amorphous carbon-doped silicon oxide (SiCOH) with a methyl/Si molar ratio of two thirds (represented by Si27C18O45H54), reaction Si-O + H2O → Si-OH + H-O of one molecule with one Si-O bond, local environment of one bond selected as typical: 1.63 Å long, 3 O and 1 C on the attacked Si, 2 Si on the outgoing O, whose other bond lies at 145° to it, in the pre-reaction complex | r2SCAN+rVV10 (remark: the glass is a bond-switching model) | distance between the attacked Si and the leaving O 1.63 Å | distance from the molecule-derived O to the attacked Si site 3.78 Å | distance between the O of the molecule and the transferred H 0.97 Å | interatomic distance between the departing O and the migrating H 3.40 Å
vitreous Si2N2O, reaction Si-O + NH3 → Si-NH2 + H-O of one molecule with one Si-O bond, product structure for one 1.61 Å bond taken as typical, between an attacked Si with 3 O and 1 N nearest neighbours and a leaving O with 2 Si at 122° to the bond | r2SCAN+rVV10 (remark: a learned potential made the glass; other bonds change too; the attacked bond doesn't fully break) | distance between the attacked Si and the leaving O 1.74 Å | distance from the molecule-derived N to the attacked Si site 2.00 Å | distance between the N of the molecule and the transferred H 3.07 Å | interatomic distance between the departing O and the migrating H 0.99 Å
vitreous SiO2, reaction Si-O + H2O → Si-OH + H-O of one molecule with one Si-O bond, pre-reaction complex at a representative 1.63 Å Si–O bond, attacked Si coordinated by 4 O, leaving O by 2 Si at 142° to that bond | r2SCAN+rVV10 (remark: a learned potential made the glass) | distance between the attacked Si and the leaving O 1.63 Å | distance from the molecule-derived O to the attacked Si site 3.19 Å | distance between the O of the molecule and the transferred H 0.97 Å | interatomic distance between the departing O and the migrating H 2.46 Å
amorphous SiO2 with one OH group per six Si atoms (Si36O75H6 model), reaction Si-O + HF → Si-F + H-O of one molecule with one Si-O bond, at one 1.62 Å bond picked for a low product, with the attacked Si bonded to 4 O, and the leaving O to 2 Si at an angle of 138° to the bond, with the molecule beside it, before it reacts | r2SCAN+rVV10 (remark: the glass is a bond-switching model) | distance between the attacked Si and the leaving O 1.62 Å | distance from the molecule-derived F to the attacked Si site 3.63 Å | distance between the F of the molecule and the transferred H 0.95 Å | interatomic distance between the departing O and the migrating H 3.77 Å
organosilicate glass (SiCOH) with CH2 as a quarter of its bridges (modelled as Si32C16O48H32), reaction Si-O + HBr → Si-Br + H-O of one molecule with one Si-O bond, at one 1.64 Å bond picked for a low transition state, with the attacked Si bonded to 3 O and 1 C, and the leaving O to 2 Si at an angle of 135° to the bond, with the molecule beside it, before it reacts | r2SCAN+rVV10 (remark: the glass is a bond-switching model) | distance between the attacked Si and the leaving O 1.63 Å | distance from the molecule-derived Br to the attacked Si site 4.09 Å | distance between the Br of the molecule and the transferred H 1.44 Å | interatomic distance between the departing O and the migrating H 3.32 Å
PSG with a 1:8 P:Si atomic ratio (modeled as Si32P4O74), reaction Si-O + NH3 → Si-NH2 + H-O of one molecule with one Si-O bond, pre-reaction complex at a representative 1.61 Å Si–O bond, attacked Si coordinated by 4 O, leaving O by 2 Si at 156° to that bond | r2SCAN+rVV10 (remark: the glass is a bond-switching model) | distance between the attacked Si and the leaving O 1.61 Å | distance from the molecule-derived N to the attacked Si site 3.80 Å | distance between the N of the molecule and the transferred H 1.02 Å | interatomic distance between the departing O and the migrating H 3.54 Å
amorphous SiOCN network in which 11% of the atoms are hydrogen (simulation cell Si40O40N18C10H14), reaction Si-O + H2 → Si-H + H-O of one molecule with one Si-O bond, at one 1.66 Å bond picked for a low product, with the attacked Si bonded to 2 O, 1 N and 1 C, and the leaving O to 2 Si at an angle of 172° to the bond, with the molecule beside it, before it reacts | r2SCAN+rVV10 (remark: the glass is a bond-switching model) | distance between the attacked Si and the leaving O 1.66 Å | Si–H attack distance (target atom to the attacking atom of the molecule) 3.16 Å | H···H distance (attacking atom of the molecule to transferred atom) 0.74 Å | interatomic distance between the departing O and the migrating H 2.58 Å
amorphous silicon oxycarbide with 9% C and no H (modelled as Si42C10O64), reaction Si-O + H2O → Si-OH + H-O of one molecule with one Si-O bond, at one 1.63 Å bond picked as typical, with the attacked Si bonded to 4 O, and the leaving O to 2 Si at an angle of 134° to the bond, with the molecule beside it, before it reacts | r2SCAN+rVV10 (remark: the glass is a bond-switching model) | distance between the attacked Si and the leaving O 1.64 Å | distance from the molecule-derived O to the attacked Si site 3.03 Å | distance between the O of the molecule and the transferred H 0.97 Å | interatomic distance between the departing O and the migrating H 2.14 Å